wurtzite GaN (space group P63mc), Sc on Ga's site next to interstitial N, charge -1, C1 symmetry
functional: RPBE at r2SCAN's lattice
remark: the structure may be metastable in r2SCAN
bond length N-N (at the defect): 1.451 Å

V3Si (space group Pm-3n), randomly placed Si vacancies, 6.2 per 100 lattice sites, or 25% of the Si sites, begun with parallel moments
functional: PBEsol
remark: many defects may have changed form on relaxing
shortest distance from Si to the nearest Si: 3.79 Å
shortest distance from Si to the nearest V: 2.39 Å
shortest distance from V to the nearest V: 2.05 Å

amorphous oxide with a metal composition of In:Ga:Zn = 2:1:3, Zn atom (bonded to 4 O; 2.47 Å from the defect) at interstitial H (charge +1; as a hydroxyl; nearest metals Zn at 2.3 Å, Zn at 2.5 Å, Zn at 2.5 Å, Zn at 2.6 Å and Ga at 2.8 Å)
functional: LAK on r2SCAN geometries
remark: such values missed their lab check; a learned potential made the glass
quadrupole coupling C_Q of ⁶⁷Zn: -25.3 MHz

thermal ALD of rhodium on Rh(111) with RhCp(CO)2 as the precursor and (CH₃)₂NNH₂ as the co-reactant, doses: 10 Pa for 2 s then 100 Pa for 10 s, with 5 s purges
functional: a mean-field microkinetic model on rev-vdW-DF2 (worse than guessing on published processes)
remark: this model missed its lab check; the model has no sink for the precursor's carbon, so any that stays limits growth; no growth of Rh, with solid C favoured; that may be false, as this functional puts deposition too far uphill
net Rh growth per cycle (400 °C): 0.12 atoms/nm²

Ta at the coincidence-site interface formed by Ru(0001) and wurtzite-type AlN(0001̄) with N termination, most stable site, one solute atom per 0.76 nm², matched at 4:3 surface cells, rotated by 30°, AlN strained by 0.5% and 0.5%
functional: r²SCAN
remark: an idealized interface, with no sites tried inside the AlN
shortest Ta-N distance from the solute: 2.33 Å
shortest Ta-Ru distance from the solute: 2.60 Å
shortest Ta-Al distance from the solute: 2.88 Å
Bader charge of the Ta solute: 1.68 e
Hirshfeld magnetic moment of the Ta solute: 0.00 μB
Voronoi volume of the Ta solute: 13.3 Å³

enolic acetylacetone molecule adsorbed on a clean IrO₂(110) slab, coverage 0.83 per nm², intact
functional: rev-vdW-DF2
remark: the thin slab distorts; at best metastable, as a reacted form is lower in r2SCAN+rVV10
shortest bond from adsorbate C to surface Ir: 2.09 Å

polar orthorhombic (Pca21) HfO2 with Ti on 6.25% of the cation sites, (001) film at +1% biaxial strain, one quasi-random Hf30Ti2O64 cell, uniform polarization reversal with oxygen crossing the cation planes, through Pbcm
functional: r2SCAN+rVV10
remark: not checked against measurements
switching barrier: 159.6 meV per formula unit
energy of the reversed state relative to the start, with the dopants left in place: 0.1 meV per formula unit
spontaneous polarization (half the charge switched along c): 71.3 μC/cm²

NH2 adsorbed on Mo(110) precovered with 2.3 acac per nm², 1.75 nm² cell, acac: acetylacetonate
functional: RPBE//rev-vdW-DF2
remark: the same calculation in rev-vdW-DF2 missed its lab check on clean surfaces; the layer rearranges into a lower form than its reference
formation energy (against NH3(g) and H2(g)): -0.43 eV

TiN(111) with one monolayer of O continuing the lattice at the next N sites, every third O carrying H, band of the symmetric Ti-O stretch of OH bonded to three Ti (mixed with the symmetric Ti-O stretch of O bonded to three Ti; the lower in wavenumber of 2 such; one mode per cell), 0.9 nm² cell
functional: r2SCAN+rVV10
remark: such values missed their lab check in r2SCAN+rVV10; an idealized termination
harmonic wavenumber: 457 cm-1
harmonic wavenumber with D in place of H: 449 cm-1

zinc-blende indium phosphide, Cr(In), net spin 3 μB at charge 0 and 4 μB at charge -1
functional: HSE06
mass-weighted displacement ΔQ between the charge states (0/-1): 2.59 amu^½ Å
largest displacement of an atom between the charge states (0/-1): 0.14 Å

interstitial H near the interface of HfO2/SiO2 on Si(001) (model 2), 0.6 Å into the Si from interface 4, the lower (001) face of Si against SiO2, bonded to 1 O at charge +1, bonded to 1 Hf + 1 Si at charge -1
functional: r²SCAN
remark: one site in one model; its depth differs with its charge; the same calculation in HSE06 missed its lab check
transition level above valence band of Si (+1/-1): 0.65 eV

Si-N cleavage reaction in the SiN_x wet etch by aqueous HF (model cluster Si(NH₂)₂(OH)-NHSiH₃), 2 further explicit waters, etchant at 1 mol/L, associative path
functional: r2SCAN-D4/SMD//B3LYP-D4
remark: this method missed its lab check
Gibbs energy of the fourth intermediate relative to the separated reactants (adduct, 25 °C): -68.1 kJ/mol
Gibbs energy of the fifth intermediate relative to the separated reactants (adduct, 25 °C): -28.2 kJ/mol
Gibbs energy of the sixth transition state relative to the separated reactants (H transfer, 25 °C): -30.2 kJ/mol
Gibbs energy of the sixth intermediate relative to the separated reactants (adduct, 25 °C): -31.8 kJ/mol
Gibbs energy of the seventh transition state relative to the separated reactants (Si-N breaks, 25 °C): -24.6 kJ/mol
Gibbs energy of the product complex relative to the separated reactants (25 °C): -81.4 kJ/mol

clean Nb(110), Cl atom (in Cl4Mo; bonded to Mo, and to 3 Nb of the surface; one of 4 alike) of the adsorbed product of the step MoCl5 → MoCl4* + Cl*, coverage 0.81 per nm²
functional: r2SCAN on r2SCAN+rVV10 geometries
remark: the product may have lower forms
Bader charge of Cl (ground state): -0.72 e
Bader charge of Cl (with the core hole, counting its charge): -0.18 e
adsorbate's gain of Bader electrons with the core hole (which overstates the charge transfer): 0.61

otherwise H-covered AlN(0001), reaction C2H5* → H* + C2H4(g) (β-hydride elimination; the group's β H atom goes to a surface Al atom that is two bonds from its site) at two neighbouring top atoms (Al-C2H5 and Al-H), H on three top atoms in four, 1.00 nm² cell
functional: r2SCAN+rVV10
length of the new H-Al bond in the product: 1.58 Å

gas-phase protolysis Ru(dmpd)2 + CH3OH → Ru(CH3O)(dmpd) + Hdmpd, Hdmpd: 2,4-dimethyl-1,3-pentadiene, dmpd: 2,4-dimethylpentadienyl
functional: ωB97M-V//ωB97X-D3(BJ)
Eckart tunneling factor at the highest transition state (100 °C): 1
Eckart tunneling factor at the highest transition state (200 °C): 1
Eckart tunneling factor at the highest transition state (300 °C): 1
Eckart tunneling factor at the highest transition state (400 °C): 1

cleavage of SiH₂I₂* into SiHI₂* + H* on a tetragonal WSi₂(112) slab terminated by Si and pre-covered by 4.8 CH₃ per nm², 1.24 nm² cell
functional: rev-vdW-DF2
remark: this method missed its lab check on clean surfaces' barriers; the surface itself rearranges; the layer rearranges into a higher form than its reference, and a lower one may exist; it binds differently on the clean surface
energy of the transition state less that on the clean surface, both relative to the gas: 1.22 eV

the aqueous equilibrium [Te(HPO4)(OH)5]⁻ ⇌ [Te(PO4)(OH)5]²⁻ + H⁺, ligand, in any protonation state: phosphate
functional: ωB97M-V/SMD//B3LYP-D4 with no outer waters and a literature proton hydration energy
remark: this method missed its lab check; the method's mean absolute error on like measurements is 4.1 log units
pKa at 25 °C: 6.5
standard Gibbs energy of reaction at 25 °C: 37.4 kJ/mol

gaseous HfFCl2, name: dichlorofluorohafnium
functional: binary-encounter-Bethe (BEB) theory on G0W0 levels//ωB97X-D3(BJ)
remark: not checked against measurements
total electron-impact ionization cross section at 10 eV: 0.241 Å²
total electron-impact ionization cross section at 12 eV: 0.479 Å²
total electron-impact ionization cross section at 15 eV: 1.87 Å²
total electron-impact ionization cross section at 20 eV: 4.77 Å²
total electron-impact ionization cross section at 30 eV: 8.50 Å²
total electron-impact ionization cross section at 50 eV: 11.4 Å²

PtAl2 (space group Fm-3m), K on Pt's site, rich limits set by the pure elements or spontaneous vacancies, ignoring other compounds
functional: r²SCAN
remark: not checked against measurements
solution energy (Pt-rich, K from bulk K): 5.53 eV
solution energy (Al-rich, K from bulk K): 2.63 eV

hydroxylated monoclinic ZrO2(-111), with 4.5 bridging OH per nm², reaction O-H* + Zr(MeCp)2Me(OMe) → O-Zr(MeCp)2(OMe)* + CH4 (first ligand exchange), 1.33 nm² cell
functional: rev-vdW-DF2//r2SCAN+rVV10
remark: not checked against measurements; includes a rearrangement of the surface
adsorption energy before reaction (negative if bound): -1.44 eV

near-interface V_Ga at HfO₂/GaN(0001), 4.2 Å into the GaN from interface 2, the N face, (000-1), of GaN against HfO2, at a site bonded to 4 N
functional: HISS
remark: one site in one model; a metastable level in HSE06; the same calculation in HSE06 missed its lab check
transition level above valence band of GaN (0/-1): 1.60 eV

Br-terminated Si(100)-(2×1) (one Br per dimer atom), one impact of a neutral 25 eV Ne atom, incident along the normal, on a line that passes 0.93 Å from Br 2.1 Å above the top and 0.70 Å from Si at the top, slab at 0 K
functional: r2SCAN molecular dynamics
remark: one trajectory, not a mean
greatest depth of the Ne (below the host's highest atom, negative above it): -0.78 Å
closest approach of the projectile to any Br atom: 1.46 Å
closest approach of the projectile to any Si atom: 1.87 Å
greatest recoil energy of any of the slab's Si atoms: 0.51 eV
greatest recoil energy of any of the slab's Br atoms: 7.82 eV

amorphous indium zinc oxide with an atomic In:Zn ratio of 1:1, In atom (bonded to 5 O; 3.80 Å from the defect) at an O vacancy with one H 3.4 Å away (charge -1; as H on metal; the missing O was bonded to 3 In and 1 Zn; the metals nearest to the vacant site are Zn at 1.6 Å, In at 1.9 Å, In at 1.9 Å, In at 2.8 Å and In at 3.4 Å)
functional: r²SCAN
remark: such values missed their lab check, which had only other elements; a learned potential made the glass; it may ionize in a larger cell; metals trap two of the electrons, and in HSE06 such forms are almost never as stable as charge +1
quadrupole coupling C_Q of ¹¹⁵In: -193 MHz
field-gradient asymmetry η: 0.47

the aqueous cleavage of the Si-O bond of SiF3-OSi(OSiH3)3 (a cluster model of SiO2) by water (helped by H3PO4), 3 further explicit waters, etchant at 1 mol/L, associative path
functional: ωB97M-V/SMD//B3LYP-D4
remark: this method missed its lab check; the change with temperature is unreliable
Gibbs energy barrier at 80 °C (largest rise from the reactants or any minimum reached first): 43.4 kJ/mol
log10 of the Eyring rate per bond in s⁻¹ (80 °C, 1 mol/L of etchant): 6.4
Gibbs energy barrier at 160 °C (largest rise from the reactants or any minimum reached first): 61.1 kJ/mol
log10 of the Eyring rate per bond in s⁻¹ (160 °C, 1 mol/L of etchant): 5.6